Formula  Space group  Method  Result
PbSnSi₆  R3m  DFT (LDA)  C44 43.39 GPa; ν_VRH 0.241; polycrystalline longitudinal elastic wave velocity vl 5.588 km s⁻¹; polycrystalline shear wave velocity 3.265 km s⁻¹; elastic-constant Debye temperature TD 380.4 K
Co₃Pd₃GeSi₂  P6̄  MACE-MPA-0 (machine-learned potential)  C44 91.41 GPa
TiSnPb₂O₆  Fm3̄m  DFT-HSE06  calculated smallest valence-to-conduction band gap at the same k-point 4.117 eV
Zn₂MgSe₃  P3m1  DFT (LDA)  crystal density 4.739 g/cm3; average nearest-neighbor distance 2.434 Å; lattice parameter a 4.006 Å; lattice parameter c 9.882 Å; mean distance d_avg of the 4 nearest atoms from the Se site 2.460 Å